DFT results

Within HSE06 on r2SCAN geometries, a Zn atom (bonded to 4 O; 3.19 Å from the defect) at an O vacancy (charge +2; the missing O was bonded to 1 In, 1 Ga and 2 Zn; nearest metals Ga at 2.1 Å, Zn at 2.4 Å, In at 2.6 Å, Zn at 2.8 Å and In at 3.1 Å) in amorphous indium gallium zinc oxide with an atomic ratio of In:Ga:Zn = 2:1:2 (remark: such values missed their lab check; a learned potential made the glass; includes a lasting rearrangement of the glass; the sign means little, as η is near 1) is found to have a ⁶⁷Zn C_Q of -21.7 MHz.
A Zn atom (bonded to 4 O; 3.68 Å from the defect) at an O vacancy holding one H (charge -1; as H on metal; the missing O was bonded to 1 In, 1 Ga and 1 Zn; nearest metals Ga at 1.8 Å, Zn at 2.5 Å, In at 2.6 Å, Zn at 3.0 Å and In at 3.5 Å) in amorphous indium gallium zinc oxide with an atomic ratio of In:Ga:Zn = 4:2:3 was studied in LAK on r2SCAN geometries (remark: such values missed their lab check; a learned potential made the glass; it may ionize in a larger cell; metals trap two of the electrons, and in HSE06 such forms are almost never as stable as charge +1), where its ⁶⁷Zn C_Q equals 26.3 MHz.
Within HSE06 on r2SCAN geometries, a Zn atom (bonded to 4 O; 3.73 Å from the defect) at an O vacancy with one H 2.3 Å away (charge -1; as H on metal; the missing O was bonded to 2 Ga and 1 Zn; the metals nearest to the vacant site are Zn at 1.2 Å, Ga at 1.7 Å, Ga at 2.5 Å, Ga at 3.0 Å and Ga at 3.1 Å) in amorphous Ga-Zn oxide (Ga:Zn = 2:1) (remark: such values missed their lab check; a learned potential made the glass; metals trap two of the electrons) is found to have a ⁶⁷Zn C_Q of 24.8 MHz.
A Zn atom (bonded to 4 O; to 3 O without the defect; 3.40 Å from the defect) at an O vacancy holding one H (charge +1; as H on metal; the missing O was bonded to 2 In and 2 Zn; nearest metals Zn at 1.5 Å, In at 2.2 Å, In at 2.3 Å, Zn at 2.3 Å and Zn at 3.4 Å) in amorphous indium gallium zinc oxide with an atomic ratio of In:Ga:Zn = 3:1:1 was studied in LAK on r2SCAN geometries (remark: such values missed their lab check; a learned potential made the glass), where its ⁶⁷Zn C_Q equals 32.2 MHz.
A Zn atom (bonded to 4 O at 1.93 to 2.01 Å) in a-GaZnO (Ga:Zn = 1:5) (defect-free, melt-quenched sample 5) was studied in DFT-r2SCAN (remark: such values missed their lab check; a learned potential made the glass), where its ⁶⁷Zn C_Q equals 19.2 MHz and its quadrupolar asymmetry equals 0.85.
A Zn atom (neighbours O at 2.01, 2.06, 2.10 and 2.25 Å; H at 1.63 Å; nearest metal Zn at 3.14 Å; 1.63 Å from the defect) at an O vacancy with one H 2.1 Å away (charge -1; as H on metal; the missing O was bonded to 2 In and 2 Zn; the metals nearest to the vacant site are Zn at 1.7 Å, In at 2.0 Å, Zn at 2.3 Å, In at 2.6 Å and Zn at 2.6 Å) in amorphous In-Zn oxide (In:Zn = 1:3) was studied in DFT-r2SCAN (remark: such values missed their lab check; a learned potential made the glass; it may ionize in a larger cell; metals trap two of the electrons, and in HSE06 such forms are almost never as stable as charge +1), where its ⁶⁷Zn C_Q equals -24.3 MHz and its quadrupolar asymmetry equals 0.46.
Within HSE06 on r2SCAN geometries, a Zn atom (neighbours O at 1.90, 1.92 and 1.96 Å; nearest metal Zn at 2.91 Å; 2.24 Å from the defect) at an O vacancy (charge +2; the missing O was bonded to 2 In and 2 Zn; nearest metals In at 2.2 Å, Zn at 2.2 Å, In at 2.3 Å, Zn at 2.8 Å and Zn at 3.4 Å) in amorphous In-Zn oxide (In:Zn = 1:2) (remark: such values missed their lab check; a learned potential made the glass) is found to have a ⁶⁷Zn C_Q of 50.2 MHz and a quadrupolar asymmetry of 0.48.
A Zn atom (bonded to 4 O; 2.32 Å from the defect) at interstitial H (charge -1; as H on metal; nearest metals Zn at 2.0 Å, In at 2.0 Å, Zn at 2.0 Å, Zn at 2.3 Å and Zn at 3.1 Å) in a-InZnO (In:Zn = 2:1) was studied in DFT-r2SCAN (remark: such values missed their lab check; a learned potential made the glass; it may ionize in a larger cell; usually not the lowest form at this charge), where its ⁶⁷Zn C_Q equals 34.2 MHz and its quadrupolar asymmetry equals 0.47.
Within HSE06 on r2SCAN geometries, a Zn atom (bonded to 5 O; to 4 O without the defect; 2.75 Å from the defect) at interstitial H (charge -1; as a hydroxyl; nearest metals Zn at 2.6 Å, Zn at 2.6 Å, Zn at 2.6 Å, Ga at 2.7 Å and Zn at 2.7 Å) in amorphous indium gallium zinc oxide with an atomic ratio of In:Ga:Zn = 1:3:6 (remark: such values missed their lab check; a learned potential made the glass; metals trap two of the electrons, and in HSE06 such forms are almost never as stable as charge +1; includes a lasting rearrangement of the glass) is found to have a ⁶⁷Zn C_Q of 21.6 MHz.
Within HSE06 on r2SCAN geometries, a Zn atom (bonded to 4 O at 1.93 to 2.06 Å) in a-InZnO (In:Zn = 1:5) (defect-free, melt-quenched sample 5) (remark: such values missed their lab check; a learned potential made the glass) is found to have a ⁶⁷Zn C_Q of -19.3 MHz.
A Zn atom (bonded to 4 O at 1.93 to 2.03 Å) in amorphous indium gallium zinc oxide with an atomic ratio of In:Ga:Zn = 5:1:3 (defect-free, melt-quenched sample 6) was studied in HSE06 on r2SCAN geometries (remark: such values missed their lab check; a learned potential made the glass), where its ⁶⁷Zn C_Q equals -14.1 MHz.
A Zn atom (bonded to 4 O; 3.90 Å from the defect) at an O vacancy holding two H (charge 0; as two H on metals; the missing O was bonded to 1 Ga and 3 Zn; nearest metals Ga at 1.7 Å, Zn at 2.2 Å, Zn at 2.4 Å, Zn at 2.5 Å and Zn at 3.3 Å) in amorphous Ga-Zn oxide (Ga:Zn = 1:2) was studied in LAK on r2SCAN geometries (remark: such values missed their lab check; a learned potential made the glass; includes a lasting rearrangement of the glass), where its ⁶⁷Zn C_Q equals 16.1 MHz.